Relaxed structures from a DFT study of interstitial O near the interface of orthorhombic Hf0.5Zr0.5O2(100) on amorphous Al2O3

They can include metastable forms and reference structures, such as a clean host or a free molecule. Learned potentials proposed many of the starting structures, and made any amorphous part.

A periodic cell (Al54Hf25O182Zr25), relaxed in r2SCAN:
286
Lattice="11.3069 0 0 0.0483 11.343 0 0 0 24.4208" pbc="T T T"
O 7.112 3.955 0.019
O 6.198 1.59 0.067
O 1.385 3.404 0.144
O 8.617 6.121 0.13
O 3.616 8.178 0.097
O 7.513 8.702 0.104
O 4.487 10.771 0.082
O 4.693 4.475 0.198
O 10.08 10.078 0.369
O 8.997 2.174 0.49
O 11.124 6.45 0.494
O 1.816 10.98 0.506
Zr 6.426 11.091 0.925
Zr 4.139 6.379 1.035
Zr 1.909 1.644 1.119
Zr 8.873 4.249 1.121
Zr 11.101 8.318 1.22
Hf 5.545 3.039 1.436
Hf 1.072 5.066 1.392
Hf 3.253 9.725 1.446
Hf 9.873 0.61 1.533
Hf 7.549 7.211 1.482
O 3.788 1.826 1.781
O 8.168 10.941 1.947
O 1.555 8.585 2.047
O 10.653 4.032 2.051
O 5.948 6.129 2.192
O 9.442 7.917 2.401
O 0.413 1.122 2.479
O 7.322 3.402 2.541
O 2.8 5.614 2.49
O 5.093 10.202 2.452
O 6.068 1.211 2.681
O 3.874 7.983 2.716
O 1.622 3.372 2.75
O 8.393 5.665 2.764
O 10.572 10.261 2.846
O 0.382 6.399 3.073
O 7.09 8.53 3.086
O 2.645 10.929 3.103
O 9.394 1.749 3.208
O 4.894 3.924 3.202
Zr 4.356 0.624 3.703
Zr 8.798 9.652 3.7
Zr 11.143 2.883 3.77
Zr 6.636 5.109 3.828
Zr 2.115 7.429 3.779
Hf 7.559 1.833 4.062
Hf 3.071 4.037 4.053
Hf 9.894 6.369 4.058
Hf 5.326 8.649 4.076
Hf 0.797 10.905 4.078
O 3.154 1.985 4.592
O 10.014 4.332 4.642
O 5.473 6.61 4.641
O 0.946 8.872 4.622
O 7.714 11.116 4.6
O 0.145 1.282 5.122
O 2.439 5.774 5.067
O 9.224 8.09 5.077
O 4.681 10.373 5.095
O 6.945 3.53 5.179
O 5.8 1.295 5.364
O 1.319 3.546 5.396
O 8.139 5.831 5.351
O 3.517 8.097 5.372
O 10.361 10.385 5.422
O 8.839 2.019 5.822
O 4.318 4.204 5.812
O 11.162 6.566 5.785
O 6.658 8.846 5.785
O 2.081 11.098 5.822
Zr 4.266 6.234 6.287
Zr 1.972 1.801 6.406
Zr 8.769 4.084 6.409
Zr 11.01 8.644 6.391
Zr 6.512 10.893 6.387
Hf 9.989 0.628 6.72
Hf 1.005 5.162 6.696
Hf 7.777 7.408 6.698
Hf 3.228 9.719 6.704
Hf 5.534 2.856 6.75
O 6.183 6.077 7.144
O 3.801 1.748 7.304
O 10.611 3.969 7.278
O 1.49 8.59 7.291
O 8.318 10.83 7.313
O 0.461 1.157 7.729
O 2.725 5.868 7.675
O 4.699 7.771 7.689
O 5.032 10.286 7.742
O 7.296 3.396 7.774
O 9.544 7.949 7.767
O 6.164 1.173 8.044
O 8.493 5.66 7.994
O 10.648 10.236 8.034
O 1.663 3.455 8.056
O 0.328 6.232 8.442
O 3.608 8.414 8.397
O 9.421 1.776 8.496
O 4.903 4 8.472
O 7.207 8.488 8.476
O 2.66 10.907 8.463
Zr 4.404 0.559 9.035
Zr 11.134 2.892 9.047
Zr 6.644 5.153 8.997
Zr 1.935 7.302 9.14
Zr 8.859 9.721 9.087
Hf 0.83 10.857 9.284
Hf 7.624 1.855 9.418
Hf 3.147 3.947 9.414
Hf 9.852 6.399 9.37
Hf 5.463 8.537 9.51
O 5.388 6.518 9.865
O 0.914 8.866 9.922
O 3.209 1.954 9.97
O 10.079 4.375 10.017
O 7.707 11.17 9.975
O 0.202 1.206 10.31
O 7.033 3.589 10.348
O 2.46 5.667 10.267
O 9.324 8.118 10.452
O 4.747 10.318 10.535
O 8.075 5.897 10.566
O 5.746 1.349 10.736
O 1.314 3.462 10.749
O 10.293 10.461 10.652
O 3.498 7.998 10.817
O 6.836 8.903 11.044
O 11.239 6.645 11.125
O 8.885 2.018 11.187
O 4.379 4.204 11.24
O 2.108 10.904 11.204
Zr 1.876 1.538 11.564
Zr 8.621 4.156 11.671
Zr 4.119 6.253 11.706
Zr 11.067 8.793 11.676
Zr 6.522 10.877 11.724
Hf 0.815 5.046 11.903
Hf 7.91 7.417 12.004
Hf 3.395 9.535 12.14
Hf 10.002 0.622 12.191
Hf 5.331 2.717 12.244
O 5.924 6.865 12.367
O 10.456 4.137 12.669
O 8.449 10.688 12.732
O 3.422 1.964 12.797
O 2.352 5.927 12.765
O 1.506 8.546 12.826
O 0.379 1.64 12.959
O 7.088 3.395 12.986
O 8.328 5.708 13.128
O 11.117 10.371 13.143
O 6.109 0.915 13.242
O 9.704 8.078 13.151
O 5.218 9.78 13.207
O 3.823 7.693 13.519
O 9.413 1.992 13.925
O 1.364 3.875 13.919
Al 5.642 7.821 13.921
O 7.413 8.261 13.867
O 2.876 10.453 13.926
Al 10.96 2.988 13.962
O 4.41 3.831 14.129
Al 2.109 7.168 14.082
Al 8.688 9.523 14.109
Al 2.894 2.92 14.203
Al 1.207 9.926 14.219
Al 7.907 2.747 14.388
O 0.32 6.371 14.491
Al 7.692 5.76 14.778
O 5.941 6.096 14.811
Al 10.201 7.368 14.774
Al 6.405 0.34 14.873
Al 4.223 9.95 15.026
Al 4.482 5.192 15.209
O 1.566 8.434 15.32
O 7.791 10.57 15.286
O 8.088 4.156 15.446
Al 0.969 4.958 15.422
O 2.756 5.814 15.384
O 10.043 9.069 15.422
O 6.978 1.836 15.52
O 5.302 8.548 15.518
O 2.356 2.143 15.586
O 10.804 3.871 15.603
O 0.78 10.998 15.65
O 8.937 6.614 15.759
O 5.061 11.335 15.822
Al 1.659 0.927 16.518
O 3.246 9.934 16.542
Al 11.027 9.981 16.606
Al 9.374 3.994 16.678
O 4.456 4.888 16.957
Al 6.13 8.158 17.024
Al 2.214 8.646 16.972
Al 8.22 10.312 16.982
Al 7.322 1.998 17.213
O 1.166 5.225 17.239
O 9.073 2.333 17.287
O 6.657 6.464 17.432
O 7.868 8.639 17.352
Al 2.926 5.661 17.473
O 9.822 10.914 17.459
Al 4.339 11.008 17.505
Al 8.564 6.893 17.692
O 7.299 0.302 17.761
O 0.468 1.411 17.754
O 3.099 7.383 17.775
O 0.726 9.19 17.833
O 2.786 0.64 17.862
Al 5.944 4.867 17.915
O 5.353 9.434 17.938
O 6.442 3.221 17.954
O 8.986 5.085 18.005
Al 10.113 1.212 18.212
O 10.34 7.16 18.26
Al 0.221 5.858 18.607
O 5.057 0.304 19.013
Al 1.64 1.098 19.177
O 3.109 5.353 19.297
Al 0.046 8.346 19.313
Al 6.89 0.11 19.473
O 1.219 7.008 19.494
Al 4.994 9.236 19.619
O 1.666 2.853 19.741
O 5.849 4.963 19.675
O 7.983 6.826 19.713
O 10.182 2.115 19.774
O 10.849 4.74 19.785
Al 3.061 7.247 19.759
O 3.215 9.216 19.832
O 4.99 7.496 19.865
O 8.756 0.174 20.031
Al 9.037 5.14 19.96
O 0.522 11.201 19.976
O 9.826 8.915 20.131
Al 3.046 3.888 20.234
O 4.439 2.841 20.305
O 8.113 3.703 20.311
Al 6.308 6.479 20.337
Al 4.435 1.091 20.448
O 6.796 1.633 20.37
Al 0.073 3.202 20.41
Al 6.263 3.385 20.433
O 6.418 10.018 20.357
O 2.754 0.559 20.516
Al 8.586 1.976 20.637
Al 2.05 10.253 20.743
Al 10.24 10.605 20.657
O 0.822 8.95 20.97
Al 8.906 7.709 21.14
O 9.311 5.999 21.561
O 3.038 7.176 21.791
O 2.509 4.297 21.925
O 5 0.305 21.963
O 7.742 8.719 22.037
O 0.207 2.749 22.113
O 6.424 6.267 22.07
Al 6.322 10.306 22.103
O 6.204 3.531 22.253
O 8.723 2.066 22.403
O 0.463 6.354 22.423
Al 0.275 8.112 22.402
O 2.78 10.101 22.411
O 10.292 10.579 22.407
O 5.293 8.902 22.546
Al 2.124 5.904 22.626
Al 3.59 8.556 22.793
Al 1.786 2.979 22.9
O 9.869 7.996 22.888
Al 3.639 0.141 23.103
Al 6.587 7.79 23.105
Al 7.252 2.497 23.348
Al 10.056 6.002 23.279
O 2.731 1.604 23.377
Al 10.178 2.461 23.415
Al 6.048 4.986 23.385
Al 8.85 9.591 23.398
O 7.439 10.883 23.373
O 10.038 4.223 23.754
O 0.819 8.935 23.823
Al 0.253 10.678 23.81
O 11.152 1.094 24.221
O 5.914 6.69 24.319
O 2.414 5.838 24.352

A periodic cell (Al54Hf25O182Zr25), relaxed in r2SCAN:
286
Lattice="11.3069 0 0 0.0483 11.343 0 0 0 24.4208" pbc="T T T"
O 7.099 3.951 0.019
O 6.183 1.599 0.077
O 1.364 3.407 0.128
O 3.613 8.172 0.097
O 7.521 8.681 0.123
O 4.478 10.776 0.089
O 4.681 4.475 0.216
O 8.605 6.109 0.174
O 10.071 10.083 0.37
O 8.997 2.172 0.51
O 11.11 6.47 0.5
O 1.802 10.975 0.52
Zr 6.421 11.099 0.934
Zr 4.129 6.38 1.044
Zr 1.892 1.65 1.107
Zr 8.834 4.244 1.161
Zr 11.088 8.34 1.229
Hf 1.036 5.075 1.368
Hf 3.241 9.717 1.444
Hf 9.876 0.606 1.534
Hf 5.54 3.042 1.46
Hf 7.521 7.185 1.524
O 3.766 1.831 1.782
O 1.555 8.546 2.039
O 8.169 10.952 1.959
O 10.622 4.057 2.071
O 5.905 6.103 2.243
O 9.443 7.893 2.417
O 0.416 1.111 2.489
O 7.291 3.398 2.547
O 2.769 5.609 2.484
O 5.082 10.216 2.455
O 6.052 1.209 2.68
O 1.579 3.368 2.702
O 3.874 7.979 2.724
O 8.332 5.663 2.828
O 10.588 10.241 2.842
O 0.385 6.367 3.105
O 7.096 8.554 3.083
O 2.649 10.862 3.125
O 9.402 1.746 3.209
O 4.853 3.894 3.275
Zr 4.336 0.623 3.706
Zr 8.818 9.638 3.704
Zr 11.119 2.877 3.775
Zr 2.115 7.413 3.783
Hf 2.978 4.036 3.986
Zr 6.523 5.123 3.951
Hf 7.566 1.816 4.051
Hf 9.878 6.346 4.061
Hf 5.333 8.703 4.068
Hf 0.811 10.897 4.092
O 2.995 1.896 4.504
O 0.938 8.845 4.615
O 7.729 11.096 4.612
O 9.985 4.326 4.65
O 5.494 6.741 4.707
O 0.147 1.276 5.14
O 2.568 5.791 5.115
O 9.235 8.072 5.086
O 4.694 10.415 5.136
O 7.031 3.463 5.169
O 1.269 3.576 5.345
O 5.814 1.28 5.352
O 8.082 5.818 5.419
O 3.528 8.212 5.363
O 10.375 10.36 5.423
O 8.877 1.989 5.836
O 3.974 3.638 5.827
O 11.194 6.55 5.788
O 6.651 8.875 5.803
O 4.993 4.668 5.937
O 2.044 11.062 5.858
Zr 1.976 1.797 6.38
Zr 8.779 4.064 6.413
Zr 4.245 6.583 6.449
Zr 11.044 8.621 6.389
Zr 6.545 10.883 6.392
Hf 10.023 0.607 6.727
Hf 1.03 5.144 6.716
Hf 7.797 7.436 6.723
Hf 5.579 2.752 6.805
Hf 3.27 9.763 6.768
O 3.813 1.529 7.286
O 10.632 3.987 7.295
O 6.097 6.404 7.327
O 1.567 8.562 7.283
O 8.356 10.817 7.311
O 0.505 1.118 7.749
O 2.813 5.681 7.696
O 7.325 3.407 7.804
O 9.57 7.942 7.766
O 5.095 10.199 7.823
O 1.678 3.395 8.023
O 8.47 5.678 7.999
O 3.912 8.016 8.03
O 10.693 10.202 8.033
O 6.205 1.144 8.054
O 9.448 1.761 8.5
O 4.929 3.908 8.501
O 0.418 6.269 8.454
O 7.219 8.552 8.473
O 2.707 10.759 8.553
Zr 11.155 2.874 9.045
Zr 6.645 5.16 9.013
Zr 2.136 7.396 9.031
Zr 4.416 0.56 9.076
Zr 8.886 9.725 9.087
Hf 0.841 10.831 9.316
Hf 7.66 1.864 9.449
Hf 3.138 4.009 9.372
Hf 9.914 6.391 9.35
Hf 5.436 8.58 9.42
O 5.381 6.532 9.841
O 3.206 1.961 9.931
O 0.945 8.811 9.921
O 10.083 4.362 9.994
O 7.749 11.182 9.987
O 2.468 5.732 10.245
O 0.209 1.201 10.329
O 7.021 3.592 10.387
O 9.333 8.114 10.425
O 4.772 10.319 10.534
O 8.08 5.896 10.552
O 10.335 10.444 10.645
O 5.761 1.347 10.725
O 1.333 3.484 10.714
O 3.541 8.064 10.684
O 6.817 8.897 11.023
O 8.907 2.026 11.189
O 4.375 4.232 11.227
O 11.148 6.606 11.185
O 2.13 10.918 11.214
Zr 1.905 1.559 11.547
Zr 8.647 4.178 11.671
Zr 4.126 6.28 11.653
Zr 11.085 8.76 11.664
Zr 6.55 10.87 11.72
Hf 0.827 5.054 11.895
Hf 7.913 7.427 11.973
Hf 3.418 9.544 12.128
Hf 10.04 0.621 12.188
Hf 5.371 2.75 12.213
O 5.935 6.848 12.348
O 10.479 4.122 12.665
O 2.369 5.935 12.745
O 8.473 10.687 12.72
O 3.456 1.981 12.767
O 1.53 8.542 12.801
O 0.413 1.643 12.956
O 7.12 3.408 12.99
O 8.351 5.724 13.117
O 9.704 8.093 13.145
O 11.139 10.365 13.129
O 6.141 0.932 13.226
O 5.23 9.803 13.205
O 3.838 7.713 13.451
O 7.413 8.27 13.845
O 9.443 1.978 13.928
O 1.39 3.878 13.92
Al 5.653 7.815 13.9
O 2.89 10.457 13.91
Al 10.986 2.983 13.962
O 4.437 3.826 14.127
Al 2.126 7.172 14.06
Al 8.697 9.521 14.097
Al 2.923 2.914 14.189
Al 1.222 9.93 14.206
Al 7.933 2.736 14.382
O 0.331 6.378 14.476
Al 7.703 5.757 14.761
O 5.953 6.099 14.798
Al 10.204 7.368 14.757
Al 6.416 0.347 14.857
Al 4.235 9.96 15.016
Al 4.497 5.191 15.201
O 1.594 8.437 15.299
O 7.8 10.571 15.277
O 8.104 4.155 15.432
Al 0.984 4.969 15.409
O 2.776 5.831 15.365
O 10.051 9.067 15.417
O 6.995 1.835 15.517
O 5.291 8.536 15.499
O 2.385 2.112 15.558
O 10.82 3.878 15.598
O 0.789 10.993 15.644
O 8.942 6.614 15.749
O 5.079 11.335 15.816
Al 1.678 0.918 16.508
O 3.251 9.945 16.531
Al 11.032 9.98 16.6
Al 9.384 4.005 16.666
O 4.463 4.893 16.951
Al 6.132 8.157 17.006
Al 2.223 8.65 16.959
Al 8.225 10.316 16.974
Al 7.33 2.001 17.211
O 1.177 5.235 17.227
O 9.083 2.342 17.272
O 7.87 8.641 17.339
O 6.661 6.468 17.425
Al 2.936 5.668 17.47
O 9.829 10.919 17.456
Al 4.349 11.01 17.498
O 0.484 1.415 17.741
Al 8.566 6.894 17.681
O 7.312 0.306 17.768
O 3.103 7.389 17.773
O 0.731 9.183 17.822
O 2.797 0.642 17.862
Al 5.951 4.872 17.914
O 5.354 9.428 17.927
O 6.449 3.224 17.951
O 8.983 5.087 17.999
Al 10.129 1.225 18.184
O 10.339 7.159 18.256
Al 0.223 5.857 18.6
O 5.062 0.295 19.012
Al 1.645 1.094 19.174
O 3.11 5.351 19.292
Al 0.046 8.344 19.31
Al 6.894 0.103 19.48
O 1.218 7.005 19.492
Al 4.992 9.234 19.609
O 1.658 2.848 19.742
O 5.852 4.966 19.676
O 7.978 6.823 19.723
O 10.172 2.1 19.762
O 10.843 4.737 19.776
Al 3.059 7.247 19.759
O 3.213 9.214 19.831
O 4.987 7.494 19.869
Al 9.031 5.14 19.963
O 0.522 11.196 19.973
O 8.737 0.158 20.069
O 9.827 8.907 20.136
Al 3.04 3.885 20.229
O 4.435 2.838 20.297
O 8.113 3.698 20.314
Al 4.44 1.087 20.445
O 6.787 1.633 20.37
Al 0.059 3.195 20.401
Al 6.26 3.384 20.43
Al 6.302 6.479 20.353
O 6.411 10.009 20.359
O 2.757 0.555 20.514
Al 8.58 1.966 20.644
Al 2.049 10.249 20.744
Al 10.237 10.601 20.66
O 0.822 8.946 20.973
Al 8.901 7.706 21.147
O 9.3 5.993 21.573
O 3.034 7.173 21.79
O 2.5 4.294 21.919
O 5.002 0.302 21.966
O 7.734 8.715 22.047
O 0.184 2.752 22.108
O 6.405 6.269 22.091
Al 6.321 10.295 22.107
O 6.185 3.534 22.252
O 8.708 2.069 22.415
O 0.453 6.351 22.43
Al 0.265 8.11 22.407
O 2.779 10.099 22.413
O 10.292 10.573 22.41
Al 2.116 5.902 22.623
O 5.292 8.896 22.563
Al 3.587 8.552 22.792
Al 1.769 2.974 22.887
O 9.859 7.99 22.898
Al 3.639 0.141 23.102
Al 6.587 7.787 23.133
Al 7.228 2.5 23.345
Al 10.04 5.999 23.297
O 2.713 1.597 23.37
Al 10.163 2.473 23.429
Al 6.031 4.982 23.396
Al 8.838 9.58 23.411
O 7.428 10.874 23.389
O 10.027 4.228 23.781
O 0.81 8.938 23.825
Al 0.246 10.679 23.806
O 11.147 1.097 24.221
O 2.405 5.838 24.35
O 5.915 6.684 24.353

A periodic cell (Al54Hf25O182Zr25, charge -1, net moment 1 μB), relaxed in r2SCAN:
286
Lattice="11.3069 0 0 0.0483 11.343 0 0 0 24.4208" pbc="T T T"
O 7.108 3.973 0.042
O 6.19 1.597 0.064
O 3.613 8.187 0.104
O 7.53 8.686 0.107
O 4.483 10.768 0.077
O 1.387 3.414 0.15
O 4.684 4.488 0.191
O 8.619 6.121 0.17
O 10.072 10.085 0.369
O 8.944 2.175 0.463
O 11.123 6.459 0.499
O 1.806 10.994 0.509
Zr 6.412 11.116 0.941
Zr 4.137 6.393 1.048
Zr 1.906 1.657 1.131
Zr 8.849 4.261 1.171
Zr 11.087 8.323 1.232
Hf 5.544 3.052 1.436
Hf 1.07 5.078 1.415
Hf 9.861 0.627 1.537
Hf 7.533 7.211 1.519
Hf 3.244 9.743 1.458
O 3.785 1.803 1.768
O 8.157 10.968 1.95
O 10.655 4.027 2.045
O 1.545 8.601 2.042
O 5.908 6.147 2.223
O 9.434 7.919 2.417
O 0.411 1.139 2.485
O 7.297 3.416 2.544
O 2.797 5.648 2.523
O 5.08 10.242 2.459
O 6.066 1.231 2.682
O 3.869 8.021 2.722
O 1.643 3.406 2.765
O 8.337 5.675 2.808
O 10.537 10.281 2.837
O 0.372 6.395 3.078
O 7.082 8.571 3.079
O 2.637 10.935 3.123
O 9.398 1.777 3.195
O 4.843 3.917 3.167
Zr 4.353 0.668 3.711
Zr 8.782 9.674 3.725
Zr 11.166 2.9 3.784
Zr 2.116 7.439 3.786
Zr 6.499 5.144 3.912
Hf 7.571 1.855 4.061
Hf 3.062 4.096 4.124
Hf 9.87 6.382 4.065
Hf 5.323 8.723 4.089
Hf 0.775 10.881 4.072
O 3.148 2.011 4.595
O 10.009 4.343 4.629
O 0.856 8.815 4.574
O 7.671 11.14 4.61
O 5.486 6.739 4.682
O 0.147 1.284 5.129
O 2.435 5.842 5.121
O 9.206 8.104 5.077
O 4.691 10.441 5.129
O 7.012 3.542 5.161
O 5.785 1.384 5.371
O 1.321 3.566 5.396
O 8.089 5.854 5.377
O 3.545 8.195 5.371
O 10.316 10.38 5.416
O 4.598 4.471 5.654
O 8.855 2.007 5.819
O 11.101 6.547 5.811
O 6.644 8.912 5.804
O 1.909 10.934 5.82
Zr 1.953 1.697 6.393
Zr 8.775 4.112 6.391
Zr 4.246 6.44 6.392
Zr 11.025 8.631 6.386
Zr 6.466 10.966 6.403
Hf 9.986 0.614 6.736
Hf 5.576 2.995 6.722
Hf 0.954 5.124 6.737
Hf 7.776 7.457 6.697
Hf 3.261 9.766 6.793
O 3.61 0.699 7.157
O 3.578 2.749 7.221
O 6.112 6.314 7.246
O 1.547 8.517 7.25
O 10.552 3.961 7.292
O 8.286 10.849 7.317
O 2.772 5.614 7.661
O 0.496 1.074 7.784
O 7.331 3.424 7.773
O 9.545 7.972 7.755
O 5.169 10.109 7.888
O 6.046 1.238 8.039
O 8.498 5.699 7.98
O 3.921 7.937 7.995
O 10.648 10.2 8.028
O 1.447 3.49 8.14
O 0.391 6.292 8.45
O 9.394 1.725 8.497
O 5.024 4.118 8.508
O 7.215 8.46 8.498
O 2.682 10.476 8.694
Zr 6.688 5.214 9.018
Zr 2.141 7.383 9
Zr 4.38 0.457 9.101
Zr 11.078 2.851 9.1
Zr 8.844 9.711 9.077
Hf 3.141 3.948 9.224
Hf 0.804 10.785 9.334
Hf 7.585 1.861 9.411
Hf 9.912 6.415 9.351
Hf 5.411 8.563 9.414
O 3.157 1.895 9.832
O 5.408 6.549 9.849
O 0.883 8.756 9.917
O 10.087 4.384 10.013
O 7.688 11.176 9.96
O 2.485 5.687 10.184
O 0.173 1.169 10.363
O 7.037 3.594 10.367
O 9.31 8.115 10.433
O 8.098 5.894 10.568
O 4.755 10.303 10.573
O 10.303 10.423 10.64
O 5.737 1.344 10.734
O 3.52 8.043 10.674
O 1.337 3.441 10.752
O 6.806 8.896 11.032
O 8.898 2.017 11.167
O 4.369 4.193 11.2
O 11.132 6.596 11.195
O 2.097 10.893 11.244
Zr 1.897 1.55 11.535
Zr 4.113 6.236 11.611
Zr 8.644 4.165 11.669
Zr 11.066 8.739 11.661
Zr 6.545 10.865 11.725
Hf 0.824 5.033 11.867
Hf 7.891 7.418 11.974
Hf 3.402 9.516 12.132
Hf 10.042 0.618 12.167
Hf 5.359 2.748 12.208
O 5.917 6.824 12.351
O 10.48 4.109 12.665
O 2.358 5.923 12.72
O 8.463 10.678 12.71
O 3.45 1.964 12.754
O 1.512 8.526 12.807
O 0.419 1.624 12.963
O 7.114 3.398 12.986
O 8.345 5.711 13.123
O 11.117 10.351 13.131
O 6.135 0.919 13.23
O 9.686 8.078 13.151
O 5.218 9.786 13.224
O 3.824 7.696 13.447
O 7.398 8.259 13.848
O 9.442 1.97 13.917
O 1.389 3.866 13.925
Al 5.636 7.798 13.896
O 2.88 10.441 13.914
Al 10.989 2.97 13.956
Al 2.117 7.157 14.048
O 4.425 3.81 14.125
Al 8.695 9.508 14.083
Al 2.914 2.894 14.178
Al 1.21 9.916 14.197
Al 7.931 2.724 14.372
O 0.323 6.367 14.487
Al 7.697 5.737 14.761
O 5.948 6.08 14.806
Al 10.192 7.35 14.755
Al 6.418 0.329 14.853
Al 4.234 9.947 15.008
Al 4.488 5.176 15.197
O 1.591 8.424 15.299
O 7.802 10.554 15.27
O 8.108 4.136 15.433
Al 0.982 4.957 15.406
O 2.771 5.819 15.36
O 10.046 9.048 15.421
O 7.007 1.815 15.509
O 5.277 8.513 15.505
O 2.388 2.088 15.551
O 10.823 3.86 15.601
O 0.784 10.978 15.642
O 8.931 6.601 15.753
O 5.082 11.32 15.816
Al 1.674 0.9 16.505
O 3.252 9.938 16.531
Al 11.032 9.961 16.595
Al 9.387 3.984 16.669
O 4.456 4.882 16.952
Al 6.127 8.144 17.007
Al 2.226 8.64 16.952
Al 8.229 10.299 16.965
Al 7.337 1.986 17.201
O 1.18 5.225 17.229
O 9.088 2.323 17.286
O 7.866 8.627 17.34
O 6.657 6.455 17.435
Al 2.936 5.662 17.471
O 9.832 10.9 17.452
Al 4.352 11.002 17.495
O 0.482 1.399 17.742
Al 8.567 6.882 17.678
O 7.311 0.29 17.754
O 3.107 7.382 17.773
O 0.737 9.175 17.822
O 2.799 0.636 17.858
O 6.451 3.216 17.917
Al 5.946 4.856 17.913
O 5.356 9.422 17.931
O 8.999 5.077 17.998
Al 10.128 1.199 18.205
O 10.343 7.156 18.255
Al 0.225 5.854 18.596
O 5.067 0.304 19.004
Al 1.649 1.093 19.169
O 3.119 5.349 19.297
Al 0.052 8.34 19.309
Al 6.899 0.105 19.466
O 1.224 7 19.49
Al 5.003 9.225 19.615
O 1.675 2.85 19.741
O 5.862 4.947 19.679
O 7.989 6.815 19.718
O 10.197 2.108 19.768
O 10.857 4.739 19.781
Al 3.065 7.244 19.762
O 3.224 9.208 19.835
O 4.997 7.484 19.867
O 8.766 0.168 20.026
Al 9.045 5.139 19.962
O 0.528 11.193 19.968
O 9.832 8.907 20.133
Al 3.053 3.887 20.242
O 4.448 2.838 20.323
O 8.125 3.698 20.306
Al 6.314 6.467 20.344
Al 4.443 1.084 20.443
O 6.806 1.631 20.358
Al 0.081 3.2 20.409
O 6.42 10.017 20.355
O 2.761 0.552 20.506
Al 6.277 3.38 20.468
Al 8.597 1.971 20.631
Al 2.056 10.247 20.743
Al 10.247 10.598 20.657
O 0.828 8.944 20.969
Al 8.911 7.704 21.148
O 9.314 5.993 21.571
O 3.041 7.177 21.799
O 2.513 4.304 21.93
O 5.001 0.299 21.959
O 7.741 8.714 22.035
O 0.211 2.764 22.116
O 6.42 6.263 22.08
Al 6.323 10.303 22.107
O 6.24 3.522 22.276
O 8.743 2.063 22.391
O 0.465 6.356 22.431
Al 0.273 8.116 22.409
O 2.783 10.103 22.41
O 10.299 10.579 22.405
O 5.297 8.897 22.549
Al 2.126 5.909 22.641
Al 3.593 8.561 22.802
Al 1.789 2.988 22.909
O 9.866 7.994 22.891
Al 3.64 0.146 23.103
Al 6.594 7.788 23.119
Al 10.053 6 23.301
O 2.728 1.607 23.369
Al 7.31 2.497 23.401
Al 10.179 2.478 23.418
Al 6.046 4.983 23.397
Al 8.842 9.588 23.41
O 7.437 10.879 23.378
O 10.023 4.227 23.772
O 0.813 8.944 23.827
Al 0.245 10.685 23.818
O 11.135 1.108 24.229
O 5.918 6.693 24.336
O 2.409 5.845 24.37
